Calculated properties

* isolated Cu adatom on one pseudomorphic Cu layer grown on Co(0001): RPBE (remark: not checked against measurements; the added element's arrangement is assumed) ΔE_hop, easy direction 0.042 eV
* CCHCCHC on Ru(10-11): rev-vdW-DF2 net QTAIM charge on the adsorbate -1.41 e, Δφ on adsorption at 0.93 nm² per adsorbate -0.41 eV, top harmonic vibrational frequency of the adsorbed species 2995 1/cm
* an isolated pair of neutral Sc and Ag atoms, lowest electronic state found, relative to the separate atoms: scalar-relativistic r2SCAN (remark: not checked against measurements) interaction energy ΔE_int at 0.6 Å 976.8 eV, interaction energy ΔE_int at 0.7 Å 554.4 eV, interaction energy ΔE_int at 0.8 Å 323.6 eV, interaction energy ΔE_int at 0.9 Å 197.1 eV, interaction energy ΔE_int at 1 Å 124.3 eV, interaction energy ΔE_int at 1.1 Å 79.92 eV
* interfacial Cl at coincident Rh(111)/w-AlN(000-1) (N-terminated), Γ = 1/0.75 atoms/nm², 4:3 interface supercell, twisted by 30°, AlN lattice strained -0.1% and -0.1%: RPBE (remark: the same calculation in r2SCAN missed its lab check; an idealized interface, with no sites tried inside the AlN) change in Griffith work of interfacial separation per solute atom (Rice-Wang, negative if embrittling), solute on the rhodium fracture surface -3.18 eV
* W(110) (clean surface), reaction HfCp(NMe2)3 → C11H22HfN3* + H* (by C-H scission; HfCp(NMe2)3 = (cyclopentadienyl)tris(dimethylamido)hafnium) at a full inhibitor layer of hexafluoroacetylacetone (enol) (bound by Hhfac → C5HO2F6* + ½ H2; 2.0 per nm²), less one molecule per cell,, A = 1.48 nm² per cell: rev-vdW-DF2//r2SCAN+rVV10 (remark: not checked against measurements; an unconfirmed saddle) ETS − E(separated reactants) -1.23 eV, activation energy from the adsorbed state 1.10 eV, change in transition-state energy due to the inhibitor (inhibited − uninhibited, most favorable site on each) 1.44 eV
* amorphous In-Ga oxide (In:Ga = 1:1), O atom (neighbours In at 2.09 Å (which has 6 O), In at 2.10 Å (6 O), In at 2.13 Å (5 O)), defect-free, quenched sample 3, 1 eV broadening, energy scale calibrated to ZnO's measured peak: r2SCAN with a full core hole (remark: such values missed their lab check; a learned potential made the glass) oxygen K-edge XAS onset (0.25 Mb cross-section threshold) 531.38 eV, centroid energy of the O K-edge absorption spectrum between 528 and 548 eV 538.35 eV, energy of the 1st of 3 peaks in the oxygen K-edge X-ray absorption spectrum 533.0 eV, photon energy of O K-edge absorption peak 2 of 3 536.4 eV, hν at O K-edge XAS peak 3 of 3 539.5 eV
* gas-phase DEA reaction GaHF + e⁻ → GaH⁻ + F: B2GP-PLYP-D3(BJ)//ωB97X-D3(BJ) (remark: not checked against measurements) thermochemical onset at 0 K 3.99 eV
* AlRu (Pm-3m), self-supporting film (orientation (100), thickness 0.75 nm), conduction along [010] at 300 K, ordered array of 5.6 hydrogen adatoms per nm² on the upper face of 5 atomic layers ending in aluminum on both sides: r²SCAN (remark: not checked against measurements) ballistic Landauer conductance per unit width at μ − EF = -0.2 eV 6.71 G₀/nm, ballistic Landauer conductance per unit width at μ − EF = -0.1 eV 5.59 G₀/nm, ballistic Landauer conductance per unit width at μ − EF = +0.1 eV 4.36 G₀/nm, ballistic Landauer conductance per unit width at μ − EF = +0.2 eV 4.19 G₀/nm
* reaction Co(iPr-amd)2* → Co(CH3CH(CH3)NC(CH2)NCH(CH3)CH3)(iPr-amd)* + H* on Si-terminated CoSi2(111), iPr-amd: N,N'-diisopropylacetamidinate: harmonic transition-state theory on RPBE//rev-vdW-DF2 (remark: may be bound too weakly, as this method favours another spin; the reactant is unbound in this method, so this means little) log10 kf(200 °C) in s⁻¹ 3.4, log10 kf(300 °C) in s⁻¹ 5.0, log10 kf(400 °C) in s⁻¹ 6.1
* low-density amorphous InGaZnO4 (5.53 g/cm³), O atom (bonded to 1 In, 1 Ga and 1 Zn; 3.42 Å from the defect) at interstitial H (charge -1; as a hydroxyl; nearest metals Zn at 2.4 Å, Ga at 2.5 Å, In at 2.5 Å, In at 2.8 Å and Ga at 3.2 Å): r²SCAN (remark: such values missed their lab check; a learned potential made the glass; metals trap two of the electrons, and in HSE06 such forms are almost never as stable as charge +1; includes a lasting rearrangement of the glass) ¹⁷O C_Q -4.90 MHz, EFG asymmetry parameter η 0.87
* dissociation of adsorbed Ir(PF3) into Ir* and PF3* on Ir(111): harmonic transition-state theory on rev-vdW-DF2 (remark: this method missed its lab check on barriers) log10 kf(200 °C) in s⁻¹ 6.2, log10 kf(300 °C) in s⁻¹ 7.3, log10 kf(400 °C) in s⁻¹ 8.0, log10 of the reverse rate constant in s⁻¹ at 300 °C, per site at unit coverages 7.3
* bare Rh(111), surface Rh atom (bonded to 9 Rh, and to C of the adsorbate; 0.1 Å above the adsorbate-free surface's top heavy atom) beside intact adsorbed hexafluoroacetylacetone (enol), coverage 1.01 per nm²: RPBE ΔSCF on r2SCAN+rVV10 geometries (remark: its lab check passed, but had no case like this) Rh 3d5/2 core-level binding energy relative to EF (calibrated against one experimental peak) 306.95 eV, Rh 3d5/2 relative binding energy (substrate line set to zero) -0.27 eV
* cyclo[CCCH2CHCHCCHCH]* → cyclo[CCCH2CHCCCHCH]* + H* on Al/Ir-terminated IrAl(110): RPBE//rev-vdW-DF2 intrinsic activation energy of the surface step, from the adsorbed reactant 1.12 eV
* single Ir atom on freestanding pristine monolayer 1H-MoS2: RPBE on r2SCAN+rVV10 geometries (remark: not checked against measurements) ΔE‡ for passage through the sheet, relative to the landing site 3.58 eV
* amorphous SiO2 with 4.1 OH/nm², reaction C4H12NOSi* + H* → C4H13NOSi at a full inhibitor layer of bis(dimethylamino)dimethylsilane (bound by SiMe2(NMe2)2 + H* → SiC4H12N* + C2H7N; 2.1 per nm²), A = 1.45 nm² per cell: r2SCAN+rVV10 (remark: one patch of a glass that a learned potential made; the slab has a lower form) O-Si distance of the bond formed in the reaction, in the product geometry 1.66 Å
* process CHFCl2(g) + e⁻ → CHCl2(g) + F⁺(g) + 2e⁻: ωB97M-V//ωB97X-D3(BJ) thermochemical onset at 0 K 22.08 eV
* oxidation by aqueous H2O2 of the Si–Si bond in silicon modeled as a SiH2(OH)–SiF3 cluster, stepwise oxidative pathway, 1 M etchant, 3 added explicit waters: ωB97M-V/C-PCM//B3LYP-D4 (remark: this method missed its lab check) ΔG of the reactant complex vs. separated reactants (25 °C) 22.0 kJ mol⁻¹, Gibbs free energy of the first transition state (Si-O bond formation and H transfer) relative to the separated reactants at 25 °C 27.9 kJ mol⁻¹, relative Gibbs energy of the intermediate (bond unbroken, 25 °C, separated reactants = 0) 30.3 kJ mol⁻¹, Gibbs free energy of TS2 (Si–O formation, Si–Si and O–O cleavage, H transfer) relative to the separated reactants at 25 °C 56.3 kJ mol⁻¹, relative Gibbs energy of the post-reaction complex (25 °C, separated reactants as zero) -554.3 kJ mol⁻¹
* gas-phase abstraction Ir(MeCp)(chd) + NH2 → Ir(cyclo[CH2CHCHCHCHCH])(MeCp) + NH3, chd: 1,3-cyclohexadiene: ωB97M-V//ωB97X-D3(BJ) Eckart tunnelling factor κ at 100 °C for the highest TS 4.1, Eckart tunnelling factor κ at 200 °C for the highest TS 2.5, Eckart tunnelling factor κ at 300 °C for the highest TS 1.9, Eckart tunnelling factor κ at 400 °C for the highest TS 1.6
* [TiOCl4(H2O)]2− in water, oct., spin mult. 1: B3LYP-D4/C-PCM with 12 explicit outer waters mean distance from titanium to the coordinated chlorine atoms 2.443 Å, average titanium–oxo bond length 1.641 Å, average Ti–OH₂ bond length 2.622 Å, number of solute–outer water hydrogen bonds with the solute as donor 2, hydrogen-bond number NHB (donor: outer waters, acceptor: solute) 7
* α-Al2O3 (R-3c), interstitial W atom (W_i), charge +1, spin 1/2, about Ci symmetry, nucleus: Al with 6 O at 1.83 to 1.98 Å, 3.69 Å from the atom with the most spin, mean of 2 alike: HSE (remark: the isotropic part lacks core polarization) ²⁷Al Fermi contact coupling A_iso 3.57 MHz, b(²⁷Al) = (A∥ − A_iso)/2 0.55 MHz
* interstitial F in amorphous In-Ga-Zn oxide (In:Ga:Zn = 1:3:6), at a site where it rests at charge -1 as a fluoride ion, with F bonded to In at 2.11 Å, Zn at 2.16 Å, Zn at 2.26 Å, Fermi level at the conduction band minimum, against ½F2: r²SCAN (remark: a learned potential made the glass; not checked against measurements; one site in one model) formation energy in charge state -1 -3.24 eV
* gaseous Sn(C2H5)Cl: ωB97X-D3(BJ) μ_tot 2.95 D
* GeSi3 (P-4m2), interstitial Ru, an ordered alloy, with the pure elements as reservoirs: rev-vdW-DF2 with HSE06 band edges (remark: a lower state may be missing; not checked against measurements) formation energy for EF in the middle of the band gap 1.99 eV, q minimizing the formation energy E_f(q) at EF = Eg/2 above the VBM 0.00 e
* parallel heterobilayer of SnSe2 on HfSe2 with AbC BcA stacking, stacking listed bottom to top, anions in uppercase, layers strained to a common in-plane lattice constant: HSE06-D3(BJ) on r2SCAN+rVV10 geometries (remark: not checked against measurements) electrostatic potential jump from the vacuum below to the vacuum above -69.0 mV
* isolated system of one neutral calcium atom and one neutral zinc atom, unrestricted formalism, lowest electronic state obtained: scalar-relativistic r2SCAN total spin squared ⟨S²⟩ at an interatomic distance of 3 Å 0.00, total spin squared ⟨S²⟩ at an interatomic distance of 3.25 Å 0.00
* solid LaF3 (P-3c1), etch reaction LaF3(s) + 2 HCOOH(g) → LaF(HCOO)2(g) + 2 HF(g): ωB97M-V//r2SCAN+rVV10 (remark: only r2SCAN+rVV10 has a lab check's verdict) total reaction energy per atom removed 4.39 eV
* interstitial metal atom, Ba, in organosilicate low-k dielectric (SiCOH) with [CH3]/[Si] = 2/3, total charge +2, sample mean over the set of cells: r²SCAN (remark: the glass is a bond-switching model; a saddle is unconfirmed) q_Bader(Ba) at the migration saddle 1.74 e, total spin moment at the transition state (TS) of the hop 0 μB, first-neighbor distance of Ba at the saddle point for migration 2.62 Å, E_strain of the glass (transition state of migration) 1.26 eV
* In-Ga-Zn oxide (amorphous, 3:1:1 metal atomic ratio), In atom (neighbours O at 2.04, 2.07, 2.12 and 2.14 Å; nearest metal In at 3.26 Å; 2.08 Å from the defect) with the most spin in its sphere at an O vacancy (charge +1; the missing O was bonded to 3 In; nearest metals In at 2.1 Å, In at 2.1 Å, In at 2.1 Å, Ga at 3.5 Å and In at 3.8 Å): HSE06 on r2SCAN geometries (remark: a learned potential made the glass; this form is never the stable one in HSE06) s-projected atomic spin population (PAW sphere) 0.045 electrons, p component of the local spin magnetization in the PAW sphere 0.036 electrons, d spin density integrated over the atom's PAW sphere 0.013 electrons
* SiCl2OCH(CH3)2 on (131)-oriented C54 TiSi2 with a mixed Si/Ti terminating layer (crystal axes chosen so that a < b < c): rev-vdW-DF2 (remark: this method missed its lab check; some starts fell apart, so it may be short-lived) ΔEf (references: CH4(g), H2O(g), SiH4(g), HCl(g), H2(g)) -2.84 eV
* bare Mo(110), MoO2Cl2 adsorbed on a full inhibitor layer of aniline (bound by aniline → C6H6N* + ½ H2; 2.6 per nm²), 1.54 nm² cell, gas at 10 Pa: transition-state theory on rev-vdW-DF2//r2SCAN+rVV10 (remark: not checked against measurements; the adsorbed precursor is ionized, so this holds only at about one per cell; with estimated vibrations) log10(θ) at adsorption-desorption equilibrium for the intact molecule, 400 °C, reactions ignored -6.1
* gas-phase dissociative ionization e⁻ + Ir(thd)(CO)2 → Ir(thd)(CO)⁺ + CO + 2 e⁻, thd: 2,2,6,6-tetramethyl-3,5-heptanedionato: ωB97M-V//ωB97X-D3(BJ) (remark: not checked against measurements; far from the other functionals; includes a large, rough spin-orbit shift) thermochemical onset at 0 K 10.01 eV
* process LuOF(g) + e⁻ → LuF(g) + O⁺(g) + 2e⁻: CCSD(T)//ωB97X-D3(BJ) (remark: not checked against measurements) thermochemical onset at 0 K 18.51 eV